Relaxed structures from a DFT study of Fe on Pt's site at the 1/2⟨110⟩ 60° dislocation in Pt (Fm-3m)

They can include metastable forms and reference structures, such as a clean host or a free molecule. Learned potentials proposed many of the starting structures, and made any amorphous part.

The defect in the dipole's cell (FePt629, net moment 5.2 μB), relaxed in PBEsol with the first 423 atoms held:
630
Lattice="42.2779 0 -0.6929 1.1936 27.1104 0.6847 0 0 8.3149" pbc="T T T"
Pt 40.86 10.074 -0.264
Pt 42.398 12.442 -0.335
Pt 39.259 14.587 -0.259
Pt 14.929 1.365 -0.198
Pt 39.349 7.726 -0.17
Pt 36.134 9.88 -0.16
Pt 37.696 12.225 -0.211
Pt 41.211 3.319 -0.053
Pt 37.839 5.403 -0.083
Pt 34.557 14.402 -0.139
Pt 34.724 0.798 -0.013
Pt 39.685 1.034 0.012
Pt 36.293 3.096 -0.031
Pt 32.961 19.008 -0.016
Pt 28.44 18.987 0.079
Pt 30.981 21.285 0.077
Pt 6.497 8.136 0.16
Pt 23.827 19.183 0.162
Pt 19.104 19.406 0.208
Pt 25.807 21.382 0.175
Pt 20.867 21.591 0.25
Pt 27.601 23.53 0.167
Pt 3.283 10.302 0.276
Pt 32.673 23.462 0.268
Pt 22.611 23.738 0.27
Pt 1.832 7.935 0.397
Pt 3.902 3.552 0.641
Pt 0.425 5.613 0.55
Pt 34.325 25.638 0.584
Pt 2.385 1.282 0.67
Pt 5.384 5.79 0.67
Pt 7.409 1.505 0.841
Pt 36.349 21.351 0.757
Pt 37.831 23.591 0.782
Pt 42.799 23.824 0.782
Pt 39.347 25.862 0.753
Pt 41.306 21.53 0.872
Pt 39.896 19.208 1.022
Pt 40.049 12.33 1.115
Pt 41.607 14.702 1.062
Pt 38.444 16.842 1.143
Pt 12.444 1.446 1.191
Pt 9.064 3.68 1.159
Pt 41.734 7.829 1.162
Pt 38.498 9.97 1.181
Pt 35.341 12.139 1.224
Pt 36.91 14.479 1.191
Pt 14.135 3.605 1.255
Pt 40.266 5.507 1.277
Pt 10.762 5.854 1.346
Pt 36.963 7.631 1.253
Pt 13.284 8.148 1.343
Pt 33.757 16.672 1.294
Pt 35.228 19.006 1.259
Pt 37.2 0.908 1.405
Pt 42.171 1.156 1.377
Pt 38.747 3.204 1.353
Pt 8.763 8.133 1.436
Pt 30.706 18.963 1.42
Pt 2.049 26.11 1.411
Pt 7.009 26.345 1.436
Pt 10.299 10.499 1.458
Pt 11.866 12.784 1.473
Pt 13.451 15.044 1.499
Pt 8.742 15.061 1.545
Pt 15.062 17.283 1.539
Pt 10.327 17.362 1.539
Pt 26.149 19.072 1.509
Pt 7.154 19.589 1.536
Pt 28.346 21.308 1.51
Pt 3.893 21.74 1.505
Pt 8.726 21.892 1.52
Pt 30.121 23.47 1.534
Pt 5.439 24.047 1.453
Pt 5.625 10.413 1.583
Pt 7.17 12.741 1.56
Pt 4.032 14.919 1.631
Pt 5.595 17.263 1.58
Pt 21.477 19.298 1.577
Pt 2.381 19.417 1.591
Pt 16.719 19.502 1.596
Pt 11.931 19.631 1.558
Pt 33.658 21.317 1.557
Pt 23.322 21.483 1.603
Pt 13.566 21.857 1.617
Pt 25.098 23.625 1.606
Pt 10.327 24.161 1.561
Pt 4.186 8.041 1.68
Pt 0.937 10.184 1.742
Pt 2.468 12.557 1.679
Pt 0.869 17.07 1.684
Pt 18.426 21.693 1.653
Pt 20.14 23.853 1.695
Pt 15.229 24.049 1.711
Pt 11.971 26.372 1.709
Pt 16.908 26.219 1.792
Pt 2.878 5.714 1.933
Pt 1.406 3.435 2.005
Pt 35.275 23.471 2.022
Pt 4.893 1.414 2.082
Pt 36.84 25.73 2.113
Pt 41.839 25.987 2.124
Pt 6.46 3.672 2.175
Pt 40.326 23.708 2.189
Pt 42.273 19.314 2.337
Pt 38.853 21.428 2.261
Pt 42.398 12.442 2.437
Pt 40.791 16.959 2.449
Pt 9.943 1.492 2.474
Pt 40.859 10.074 2.507
Pt 39.259 14.587 2.513
Pt 37.541 19.102 2.509
Pt 14.929 1.365 2.573
Pt 8.079 5.824 2.644
Pt 39.349 7.726 2.602
Pt 36.134 9.88 2.612
Pt 37.696 12.225 2.561
Pt 34.557 14.402 2.632
Pt 36.102 16.73 2.608
Pt 36.293 3.096 2.741
Pt 41.211 3.319 2.719
Pt 11.615 3.668 2.662
Pt 37.839 5.403 2.688
Pt 13.394 5.828 2.683
Pt 34.724 0.798 2.759
Pt 39.685 1.034 2.783
Pt 11.017 8.177 2.773
Pt 12.629 10.482 2.798
Pt 14.214 12.732 2.826
Pt 32.961 19.008 2.756
Pt 30.98 21.285 2.848
Pt 2.986 23.939 2.84
Pt 4.534 26.236 2.789
Pt 6.497 8.136 2.932
Pt 7.97 10.47 2.898
Pt 9.519 12.784 2.899
Pt 15.803 14.967 2.87
Pt 11.096 15.078 2.904
Pt 17.423 17.193 2.923
Pt 7.96 17.331 2.938
Pt 12.695 17.344 2.923
Pt 28.44 18.987 2.851
Pt 23.827 19.183 2.934
Pt 4.767 19.512 2.939
Pt 9.541 19.634 2.925
Pt 25.807 21.382 2.947
Pt 1.466 21.637 2.916
Pt 6.312 21.83 2.886
Pt 11.142 21.902 2.95
Pt 27.601 23.53 2.939
Pt 7.883 24.131 2.87
Pt 9.486 26.403 2.935
Pt 3.283 10.302 3.048
Pt 4.817 12.664 3.001
Pt 6.387 15.004 2.968
Pt 3.231 17.173 3.01
Pt 19.104 19.406 2.98
Pt 14.325 19.58 2.967
Pt 20.867 21.591 3.021
Pt 15.994 21.783 3.035
Pt 32.672 23.462 3.04
Pt 22.611 23.738 3.042
Pt 12.779 24.121 3.044
Pt 1.679 14.814 3.077
Pt 17.681 23.958 3.103
Pt 1.832 7.935 3.169
Pt 14.443 26.308 3.173
Pt 0.425 5.613 3.322
Pt 2.385 1.282 3.441
Pt 3.902 3.552 3.412
Pt 5.385 5.79 3.442
Pt 34.325 25.638 3.356
Pt 36.348 21.351 3.529
Pt 39.347 25.862 3.524
Pt 7.409 1.505 3.613
Pt 41.306 21.53 3.643
Pt 37.831 23.591 3.554
Pt 42.799 23.824 3.553
Pt 41.607 14.702 3.833
Pt 39.896 19.208 3.794
Pt 9.064 3.68 3.931
Pt 41.734 7.829 3.933
Pt 40.049 12.33 3.886
Pt 38.444 16.842 3.915
Pt 12.444 1.446 3.963
Pt 14.135 3.605 4.027
Pt 40.266 5.507 4.048
Pt 36.963 7.631 4.025
Pt 38.498 9.97 3.953
Pt 35.341 12.139 3.996
Pt 36.91 14.479 3.962
Pt 35.228 19.006 4.031
Pt 42.171 1.156 4.149
Pt 38.747 3.204 4.125
Pt 10.763 5.854 4.118
Pt 13.284 8.148 4.114
Pt 33.757 16.672 4.065
Pt 37.2 0.908 4.177
Pt 8.763 8.133 4.208
Pt 10.299 10.499 4.23
Pt 11.866 12.784 4.245
Pt 30.706 18.963 4.192
Pt 5.439 24.047 4.225
Pt 2.049 26.11 4.182
Pt 7.009 26.345 4.208
Pt 7.17 12.741 4.331
Pt 13.451 15.044 4.271
Pt 8.742 15.061 4.316
Pt 15.062 17.283 4.311
Pt 10.327 17.362 4.311
Pt 26.149 19.072 4.281
Pt 21.477 19.298 4.349
Pt 7.153 19.589 4.308
Pt 11.931 19.631 4.33
Pt 28.345 21.308 4.282
Pt 33.657 21.317 4.329
Pt 3.893 21.74 4.277
Pt 8.726 21.892 4.292
Pt 30.12 23.47 4.306
Pt 10.327 24.161 4.332
Pt 5.625 10.413 4.355
Pt 2.468 12.557 4.45
Pt 4.032 14.919 4.403
Pt 5.595 17.263 4.352
Pt 2.381 19.417 4.362
Pt 16.719 19.502 4.367
Pt 23.322 21.483 4.375
Pt 18.426 21.693 4.425
Pt 13.566 21.857 4.389
Pt 25.097 23.625 4.377
Pt 4.186 8.041 4.452
Pt 0.937 10.184 4.514
Pt 0.869 17.07 4.456
Pt 20.14 23.853 4.467
Pt 15.229 24.049 4.482
Pt 11.971 26.372 4.48
Pt 16.908 26.219 4.564
Pt 2.878 5.714 4.705
Pt 1.406 3.435 4.777
Pt 35.275 23.471 4.794
Pt 4.894 1.414 4.854
Pt 6.46 3.672 4.947
Pt 36.84 25.729 4.884
Pt 41.839 25.987 4.895
Pt 38.853 21.428 5.033
Pt 40.325 23.708 4.96
Pt 42.273 19.314 5.109
Pt 9.943 1.492 5.246
Pt 42.398 12.442 5.208
Pt 40.791 16.959 5.22
Pt 14.929 1.365 5.345
Pt 40.859 10.074 5.279
Pt 37.696 12.225 5.332
Pt 39.259 14.587 5.284
Pt 37.541 19.102 5.281
Pt 11.615 3.668 5.433
Pt 8.079 5.824 5.416
Pt 39.349 7.726 5.373
Pt 36.134 9.88 5.384
Pt 34.557 14.402 5.404
Pt 36.102 16.73 5.38
Pt 34.724 0.798 5.53
Pt 36.293 3.096 5.513
Pt 41.211 3.319 5.491
Pt 37.839 5.403 5.46
Pt 13.394 5.828 5.455
Pt 11.017 8.177 5.545
Pt 32.961 19.008 5.528
Pt 39.685 1.034 5.555
Pt 12.629 10.482 5.569
Pt 14.214 12.732 5.597
Pt 15.803 14.967 5.641
Pt 28.44 18.987 5.622
Pt 30.98 21.285 5.62
Pt 2.986 23.939 5.612
Pt 7.883 24.131 5.642
Pt 4.534 26.236 5.56
Pt 6.497 8.136 5.703
Pt 7.97 10.47 5.67
Pt 9.519 12.784 5.67
Pt 6.387 15.004 5.739
Pt 11.096 15.078 5.675
Pt 17.423 17.193 5.695
Pt 7.96 17.331 5.71
Pt 12.695 17.344 5.695
Pt 23.827 19.183 5.705
Pt 4.767 19.512 5.711
Pt 9.541 19.634 5.697
Pt 14.325 19.58 5.739
Pt 25.806 21.382 5.718
Pt 1.465 21.637 5.688
Pt 6.312 21.83 5.658
Pt 11.142 21.902 5.722
Pt 27.6 23.529 5.711
Pt 9.486 26.403 5.706
Pt 3.283 10.302 5.819
Pt 4.817 12.664 5.772
Pt 1.679 14.814 5.848
Pt 3.231 17.173 5.782
Pt 19.104 19.406 5.751
Pt 20.867 21.591 5.793
Pt 15.994 21.783 5.807
Pt 32.672 23.462 5.812
Pt 22.61 23.738 5.813
Pt 12.779 24.121 5.815
Pt 1.832 7.935 5.94
Pt 17.68 23.958 5.875
Pt 14.443 26.308 5.944
Pt 0.425 5.613 6.093
Pt 34.325 25.638 6.127
Pt 2.385 1.282 6.213
Pt 3.902 3.552 6.184
Pt 5.385 5.79 6.213
Pt 36.348 21.351 6.3
Pt 37.831 23.591 6.326
Pt 42.799 23.824 6.325
Pt 39.347 25.862 6.296
Pt 7.409 1.505 6.384
Pt 41.306 21.53 6.415
Pt 41.607 14.702 6.605
Pt 39.896 19.208 6.565
Pt 12.444 1.446 6.735
Pt 9.064 3.68 6.702
Pt 41.734 7.829 6.705
Pt 38.498 9.97 6.725
Pt 40.049 12.33 6.658
Pt 36.91 14.479 6.734
Pt 38.444 16.842 6.686
Pt 14.135 3.605 6.798
Pt 40.266 5.507 6.82
Pt 36.963 7.631 6.797
Pt 35.341 12.139 6.768
Pt 33.757 16.672 6.837
Pt 35.228 19.006 6.802
Pt 37.2 0.908 6.948
Pt 42.171 1.156 6.921
Pt 38.747 3.204 6.897
Pt 10.762 5.854 6.889
Pt 13.284 8.148 6.886
Pt 8.763 8.133 6.98
Pt 10.299 10.499 7.002
Pt 11.866 12.784 7.017
Pt 13.451 15.044 7.042
Pt 30.706 18.962 6.963
Pt 3.893 21.74 7.048
Pt 5.439 24.047 6.996
Pt 2.049 26.11 6.954
Pt 7.009 26.345 6.979
Pt 5.625 10.413 7.126
Pt 7.17 12.741 7.103
Pt 8.742 15.061 7.088
Pt 5.595 17.263 7.123
Pt 15.062 17.283 7.083
Pt 10.327 17.362 7.083
Pt 26.149 19.072 7.053
Pt 21.477 19.298 7.12
Pt 2.381 19.417 7.134
Pt 16.719 19.502 7.139
Pt 7.153 19.589 7.08
Pt 11.931 19.631 7.101
Pt 28.345 21.308 7.054
Pt 33.657 21.317 7.101
Pt 23.322 21.483 7.147
Pt 8.726 21.892 7.063
Pt 30.12 23.47 7.078
Pt 25.097 23.625 7.149
Pt 10.327 24.161 7.104
Pt 4.186 8.041 7.224
Pt 2.468 12.557 7.222
Pt 4.032 14.919 7.174
Pt 0.869 17.07 7.227
Pt 18.426 21.693 7.196
Pt 13.566 21.857 7.16
Pt 20.14 23.853 7.239
Pt 0.937 10.184 7.286
Pt 15.229 24.049 7.254
Pt 16.908 26.219 7.336
Pt 11.971 26.372 7.252
Pt 1.406 3.435 7.549
Pt 2.878 5.714 7.477
Pt 4.893 1.414 7.625
Pt 35.275 23.471 7.566
Pt 6.46 3.672 7.718
Pt 40.325 23.708 7.732
Pt 36.84 25.729 7.656
Pt 41.839 25.987 7.667
Pt 38.853 21.428 7.804
Pt 42.273 19.314 7.88
Pt 9.943 1.492 8.018
Pt 40.791 16.959 7.992
Pt 37.541 19.102 8.053
Pt 11.615 3.668 8.205
Pt 8.079 5.824 8.187
Pt 13.393 5.828 8.227
Pt 36.102 16.73 8.152
Pt 11.017 8.177 8.317
Pt 12.629 10.482 8.341
Pt 4.533 26.236 8.332
Pt 7.97 10.47 8.442
Pt 14.214 12.732 8.369
Pt 9.519 12.784 8.442
Pt 15.803 14.967 8.413
Pt 11.096 15.078 8.447
Pt 6.312 21.83 8.429
Pt 2.986 23.939 8.384
Pt 7.883 24.131 8.414
Pt 4.817 12.664 8.544
Pt 6.387 15.004 8.511
Pt 17.423 17.193 8.467
Pt 7.96 17.331 8.482
Pt 12.695 17.344 8.467
Pt 4.767 19.512 8.483
Pt 9.541 19.634 8.468
Pt 14.325 19.58 8.511
Pt 1.465 21.637 8.46
Pt 11.142 21.902 8.493
Pt 9.485 26.403 8.478
Pt 1.679 14.814 8.62
Pt 3.231 17.173 8.554
Pt 15.994 21.783 8.578
Pt 17.68 23.958 8.647
Pt 12.779 24.121 8.587
Pt 14.443 26.308 8.716
Pt 24.829 0.918 -0.367
Pt 29.76 0.769 -0.284
Pt 19.888 1.142 -0.292
Pt 26.503 3.089 -0.285
Pt 28.148 5.293 -0.187
Pt 23.307 5.445 -0.224
Pt 31.4 2.982 -0.138
Pt 33.003 5.25 -0.096
Pt 29.797 7.509 -0.137
Pt 25.01 7.637 -0.127
Pt 34.577 7.553 -0.113
Pt 31.4 9.776 -0.117
Pt 26.667 9.853 -0.122
Pt 28.278 12.092 -0.079
Pt 32.985 12.08 -0.123
Pt 23.579 12.269 -0.051
Pt 29.861 14.353 -0.052
Pt 25.168 14.49 0.01
Pt 31.427 16.641 -0.038
Pt 20.492 14.739 0.06
Pt 26.767 16.723 0.053
Pt 22.111 16.963 0.121
Pt 29.292 25.69 0.233
Pt 24.327 25.876 0.279
Pt 19.376 26.112 0.375
Pt 27.289 0.831 1.026
Pt 22.363 1.026 1.048
Pt 17.409 1.26 1.143
Pt 24.057 3.19 1.1
Pt 28.946 3.022 1.152
Pt 19.131 3.398 1.153
Pt 30.584 5.24 1.244
Pt 25.724 5.388 1.188
Pt 20.888 5.552 1.178
Pt 15.934 5.752 1.247
Pt 27.365 7.559 1.248
Pt 22.659 7.729 1.232
Pt 32.246 0.74 1.261
Pt 33.846 3.011 1.324
Pt 35.418 5.312 1.308
Pt 32.185 7.506 1.271
Pt 17.902 7.949 1.262
Pt 29.022 9.787 1.271
Pt 33.766 9.81 1.256
Pt 24.315 9.898 1.284
Pt 19.618 10.167 1.298
Pt 25.924 12.144 1.322
Pt 30.63 12.059 1.289
Pt 32.209 14.356 1.293
Pt 14.959 10.407 1.368
Pt 21.24 12.389 1.356
Pt 16.56 12.637 1.41
Pt 27.512 14.396 1.367
Pt 22.83 14.609 1.423
Pt 29.096 16.655 1.395
Pt 18.15 14.86 1.466
Pt 24.441 16.833 1.476
Pt 19.772 17.083 1.526
Pt 26.806 25.772 1.622
Pt 31.791 25.649 1.723
Pt 21.851 25.993 1.715
Pt 24.827 0.925 2.405
Pt 29.759 0.768 2.488
Pt 19.884 1.137 2.479
Pt 26.498 3.105 2.491
Pt 21.596 3.28 2.501
Pt 23.339 5.476 2.549
Pt 31.399 2.983 2.634
Pt 16.643 3.51 2.587
Pt 28.161 5.283 2.581
Pt 18.426 5.653 2.591
Pt 29.782 7.506 2.637
Fe 25.013 7.637 2.603
Pt 20.268 7.838 2.618
Pt 32.984 12.079 2.648
Pt 33.002 5.25 2.675
Pt 34.575 7.552 2.657
Pt 15.577 8.061 2.684
Pt 26.645 9.811 2.65
Pt 31.394 9.774 2.654
Pt 21.955 10.047 2.664
Pt 17.287 10.294 2.716
Pt 28.278 12.09 2.693
Pt 23.581 12.25 2.721
Pt 29.863 14.357 2.719
Pt 31.428 16.642 2.734
Pt 18.901 12.515 2.768
Pt 25.169 14.48 2.78
Pt 20.492 14.738 2.831
Pt 26.767 16.721 2.824
Pt 22.111 16.96 2.891
Pt 29.29 25.692 3.004
Pt 24.327 25.877 3.05
Pt 19.375 26.112 3.147
Pt 27.288 0.832 3.794
Pt 22.362 1.025 3.82
Pt 17.409 1.26 3.916
Pt 28.947 3.021 3.927
Pt 24.055 3.191 3.869
Pt 19.13 3.397 3.924
Pt 25.723 5.391 3.921
Pt 20.885 5.55 3.946
Pt 32.245 0.741 4.032
Pt 30.583 5.241 4.019
Pt 15.933 5.751 4.017
Pt 32.186 7.506 4.04
Pt 27.369 7.556 3.982
Pt 22.663 7.725 3.967
Pt 17.902 7.949 4.03
Pt 29.022 9.786 4.039
Pt 33.766 9.81 4.026
Pt 24.314 9.904 4.021
Pt 33.846 3.012 4.096
Pt 35.418 5.312 4.08
Pt 19.618 10.168 4.074
Pt 14.959 10.407 4.14
Pt 25.923 12.146 4.089
Pt 30.63 12.058 4.06
Pt 21.241 12.388 4.13
Pt 27.511 14.396 4.137
Pt 32.209 14.356 4.065
Pt 16.56 12.636 4.181
Pt 22.83 14.61 4.192
Pt 18.15 14.86 4.237
Pt 29.095 16.654 4.167
Pt 24.441 16.834 4.246
Pt 19.772 17.083 4.297
Pt 26.805 25.772 4.392
Pt 31.791 25.649 4.494
Pt 21.85 25.993 4.487
Pt 24.827 0.918 5.176
Pt 19.887 1.141 5.25
Pt 29.76 0.768 5.259
Pt 26.503 3.089 5.265
Pt 21.596 3.282 5.273
Pt 28.148 5.293 5.349
Pt 23.306 5.442 5.322
Pt 25.012 7.632 5.33
Pt 31.4 2.983 5.407
Pt 16.64 3.509 5.359
Pt 33.003 5.25 5.446
Pt 18.416 5.652 5.362
Pt 29.798 7.509 5.412
Pt 34.577 7.553 5.428
Pt 20.253 7.836 5.392
Pt 31.4 9.776 5.425
Pt 26.666 9.85 5.423
Pt 21.966 10.04 5.432
Pt 32.985 12.08 5.419
Pt 15.575 8.06 5.455
Pt 17.287 10.294 5.488
Pt 28.277 12.09 5.464
Pt 23.579 12.269 5.495
Pt 18.901 12.517 5.54
Pt 29.861 14.353 5.49
Pt 31.427 16.641 5.505
Pt 25.168 14.492 5.552
Pt 20.491 14.74 5.602
Pt 26.767 16.724 5.595
Pt 22.111 16.963 5.662
Pt 29.291 25.69 5.774
Pt 24.326 25.876 5.822
Pt 19.376 26.112 5.919
Pt 27.295 0.82 6.566
Pt 22.361 1.023 6.592
Pt 24.056 3.177 6.641
Pt 17.41 1.26 6.687
Pt 28.946 3.024 6.697
Pt 19.125 3.396 6.696
Pt 25.726 5.368 6.713
Pt 20.867 5.546 6.72
Pt 32.246 0.74 6.804
Pt 30.581 5.241 6.789
Pt 15.928 5.75 6.79
Pt 32.198 7.507 6.813
Pt 27.389 7.565 6.772
Pt 22.639 7.724 6.758
Pt 17.892 7.948 6.804
Pt 29.035 9.792 6.812
Pt 33.769 9.812 6.798
Pt 24.313 9.928 6.809
Pt 19.621 10.168 6.843
Pt 30.632 12.06 6.832
Pt 32.208 14.356 6.836
Pt 33.846 3.012 6.868
Pt 35.418 5.312 6.852
Pt 14.959 10.407 6.911
Pt 25.923 12.166 6.863
Pt 21.241 12.39 6.9
Pt 27.512 14.402 6.909
Pt 29.096 16.654 6.938
Pt 16.559 12.637 6.953
Pt 22.828 14.622 6.965
Pt 18.15 14.861 7.009
Pt 24.442 16.84 7.019
Pt 19.772 17.084 7.069
Pt 26.805 25.769 7.164
Pt 31.791 25.649 7.266
Pt 21.849 25.994 7.258
Pt 21.597 3.283 8.045
Pt 16.641 3.51 8.131
Pt 18.417 5.652 8.136
Pt 20.251 7.836 8.157
Pt 15.575 8.06 8.228
Pt 21.966 10.04 8.21
Pt 17.287 10.293 8.259
Pt 18.901 12.516 8.31

The defect in the perfect supercell (FePt242, net moment 5.2 μB), relaxed in PBEsol with the first 39 atoms held:
243
Lattice="21.6026 0 1.3858 12.0015 20.3671 1.3858 0 0 8.3149" pbc="T T T"
Pt 7.201 6.789 1.386
Pt 8.801 9.052 1.386
Pt 8.001 4.526 2.772
Pt 9.601 6.789 2.772
Pt 6.401 9.052 2.772
Pt 11.201 9.052 2.772
Pt 25.603 9.052 2.772
Pt 17.602 11.315 2.772
Pt 22.403 11.315 2.772
Pt 19.202 13.578 2.772
Pt 20.803 15.841 2.772
Pt 7.201 6.789 4.157
Pt 8.801 9.052 4.157
Pt 20.002 11.315 4.157
Pt 21.603 13.578 4.157
Pt 8.001 4.526 5.543
Pt 9.601 6.789 5.543
Pt 6.401 9.052 5.543
Pt 11.201 9.052 5.543
Pt 25.603 9.052 5.543
Pt 17.602 11.315 5.543
Pt 22.403 11.315 5.543
Pt 19.202 13.578 5.543
Pt 20.803 15.841 5.543
Pt 7.201 6.789 6.929
Pt 8.801 9.052 6.929
Pt 20.002 11.315 6.929
Pt 21.603 13.578 6.929
Pt 8.001 4.526 8.315
Pt 9.601 6.789 8.315
Pt 6.401 9.052 8.315
Pt 11.201 9.052 8.315
Pt 25.603 9.052 8.315
Pt 17.602 11.315 8.315
Pt 22.403 11.315 8.315
Pt 19.202 13.578 8.315
Pt 20.803 15.841 8.315
Pt 20.002 11.315 9.701
Pt 21.603 13.578 9.701
Pt 2.4 -0.001 1.388
Pt 7.204 0 1.385
Pt 12.007 0.001 1.384
Pt 16.842 0 1.368
Pt 18.416 2.226 1.366
Pt 3.998 2.26 1.385
Pt 8.803 2.264 1.386
Pt 13.607 2.261 1.388
Pt 5.6 4.524 1.385
Pt 10.403 4.526 1.386
Pt 15.207 4.523 1.387
Pt 12.003 6.788 1.386
Pt 16.804 6.786 1.385
Pt 13.601 9.052 1.386
Pt 10.401 11.318 1.386
Pt 15.202 11.315 1.386
Pt 12 13.582 1.385
Pt 13.598 15.844 1.388
Pt 19.204 0 2.727
Pt 4.81 0 2.772
Pt 9.602 0 2.771
Pt 14.404 0.001 2.775
Pt 1.6 2.259 2.772
Pt 6.403 2.264 2.772
Pt 11.204 2.263 2.772
Pt 16.017 2.253 2.768
Pt 20.803 2.263 2.774
Pt 3.2 4.524 2.772
Pt 12.806 4.524 2.772
Pt 17.603 4.525 2.773
Pt 22.402 4.524 2.771
Pt 4.8 6.788 2.772
Pt 14.403 6.788 2.771
Pt 19.201 6.785 2.771
Pt 24.002 6.787 2.771
Pt 20.803 9.05 2.771
Pt 16.002 9.054 2.771
Pt 8.002 11.317 2.772
Pt 12.802 11.314 2.772
Pt 27.204 11.315 2.772
Pt 9.603 13.582 2.772
Pt 14.4 13.579 2.772
Pt 24.003 13.58 2.772
Pt 28.806 13.583 2.772
Pt 11.202 15.842 2.776
Pt 15.999 15.843 2.773
Pt 25.608 15.846 2.771
Pt 30.407 15.858 2.771
Pt 12.788 18.115 2.768
Pt 17.602 18.105 2.771
Pt 22.407 18.105 2.771
Pt 27.221 18.113 2.77
Pt 31.994 18.14 2.753
Pt 2.398 -0.001 4.155
Pt 7.202 0 4.158
Pt 11.993 0 4.158
Pt 21.587 0.005 4.158
Pt 3.997 2.26 4.159
Pt 8.802 2.263 4.158
Pt 13.608 2.26 4.158
Pt 18.413 2.251 4.157
Pt 5.599 4.524 4.158
Pt 10.403 4.525 4.158
Pt 15.208 4.521 4.157
Pt 20 4.526 4.157
Pt 12.003 6.787 4.157
Pt 16.799 6.797 4.157
Pt 21.602 6.788 4.158
Pt 13.602 9.05 4.158
Pt 18.403 9.053 4.157
Pt 23.203 9.051 4.158
Pt 10.4 11.314 4.158
Pt 15.201 11.317 4.158
Pt 24.804 11.316 4.157
Pt 12.005 13.57 4.159
Pt 16.801 13.58 4.158
Pt 26.405 13.58 4.157
Pt 13.597 15.847 4.158
Pt 18.401 15.842 4.157
Pt 23.205 15.843 4.157
Pt 28.006 15.843 4.157
Pt 15.197 18.107 4.157
Pt 20.003 18.104 4.157
Pt 24.807 18.108 4.157
Pt 29.605 18.105 4.159
Pt 4.796 -0.001 5.545
Pt 9.599 0 5.544
Pt 14.403 0.001 5.542
Pt 1.584 2.255 5.546
Pt 6.398 2.262 5.544
Pt 11.202 2.262 5.544
Pt 16.017 2.253 5.548
Pt 20.801 2.262 5.542
Pt 3.196 4.522 5.544
Pt 12.805 4.524 5.542
Pt 17.603 4.524 5.541
Pt 22.401 4.524 5.544
Pt 4.801 6.788 5.543
Pt 14.403 6.788 5.544
Pt 19.201 6.785 5.544
Pt 24.002 6.787 5.544
Pt 16.002 9.054 5.544
Pt 20.802 9.05 5.544
Pt 8.002 11.317 5.544
Pt 12.802 11.313 5.545
Pt 27.204 11.316 5.543
Pt 9.602 13.582 5.545
Pt 14.4 13.579 5.545
Pt 24.004 13.58 5.543
Pt 28.805 13.579 5.544
Pt 11.201 15.842 5.542
Pt 15.998 15.843 5.543
Pt 25.604 15.843 5.543
Pt 30.407 15.842 5.544
Pt 12.788 18.114 5.547
Pt 17.601 18.104 5.544
Pt 22.402 18.103 5.543
Pt 27.203 18.107 5.543
Pt 31.994 18.116 5.543
Pt 28.819 20.363 5.545
Pt 19.201 -0.001 5.587
Pt 7.201 -0.001 6.93
Pt 12.005 0.001 6.93
Pt 16.84 0 6.948
Pt 21.564 -0.002 6.947
Pt 18.414 2.227 6.946
Pt 3.99 2.258 6.93
Pt 8.8 2.263 6.93
Pt 13.605 2.261 6.928
Pt 5.598 4.523 6.929
Pt 10.403 4.525 6.929
Pt 15.206 4.524 6.927
Pt 20 4.508 6.931
Pt 12.003 6.788 6.929
Pt 16.804 6.786 6.93
Pt 21.601 6.784 6.93
Pt 18.403 9.049 6.93
Pt 13.601 9.052 6.929
Pt 23.202 9.052 6.929
Pt 10.401 11.318 6.93
Pt 15.202 11.314 6.929
Pt 24.803 11.316 6.929
Pt 12 13.581 6.931
Pt 16.801 13.579 6.93
Pt 26.404 13.58 6.93
Pt 13.598 15.843 6.928
Pt 18.401 15.841 6.929
Pt 23.205 15.843 6.93
Pt 28.005 15.843 6.93
Pt 15.198 18.106 6.927
Pt 20.002 18.103 6.929
Pt 24.807 18.107 6.93
Pt 29.604 18.105 6.928
Pt 4.798 -0.001 8.314
Pt 9.603 0.001 8.315
Pt 14.421 0.004 8.315
Fe 19.204 0.001 8.317
Pt 20.775 2.223 8.314
Pt 1.585 2.254 8.313
Pt 6.398 2.262 8.315
Pt 11.203 2.263 8.315
Pt 16.003 2.262 8.315
Pt 3.197 4.522 8.314
Pt 12.806 4.524 8.315
Pt 17.605 4.508 8.315
Pt 22.401 4.524 8.315
Pt 4.801 6.788 8.315
Pt 14.403 6.788 8.315
Pt 19.202 6.777 8.315
Pt 24.005 6.792 8.315
Pt 20.802 9.049 8.315
Pt 16.002 9.051 8.315
Pt 8.002 11.318 8.315
Pt 12.801 11.316 8.316
Pt 27.204 11.315 8.315
Pt 9.602 13.589 8.316
Pt 14.4 13.578 8.316
Pt 24.003 13.58 8.314
Pt 28.805 13.583 8.316
Pt 15.998 15.843 8.315
Pt 25.608 15.845 8.316
Pt 11.199 15.859 8.316
Pt 30.406 15.86 8.318
Pt 12.801 18.105 8.315
Pt 17.602 18.104 8.315
Pt 22.406 18.105 8.315
Pt 27.22 18.113 8.317
Pt 31.992 18.138 8.334
Pt 14.383 20.364 8.315
Pt 21.566 -0.002 9.681
Pt 20 4.508 9.699
Pt 21.601 6.785 9.7
Pt 18.403 9.049 9.7
Pt 23.203 9.053 9.701
Pt 24.803 11.316 9.701
Pt 16.801 13.579 9.701
Pt 26.402 13.576 9.7
Pt 18.401 15.841 9.701
Pt 23.207 15.844 9.701
Pt 28.006 15.843 9.701
Pt 15.2 18.106 9.702
Pt 20.005 18.104 9.701
Pt 24.815 18.11 9.701
Pt 29.632 18.143 9.701
